Simulation summary

| Compound | Case | Functional | Remark | Vertical ionization potential [eV] | AIE [eV] | Vertical EA [eV] |
|---|---|---|---|---|---|---|
| gaseous OsH3 | name: osmium trihydride | ωB97M-V//ωB97X-D3(BJ) | not checked against measurements | 8.69 | 8.44 | 0.76 |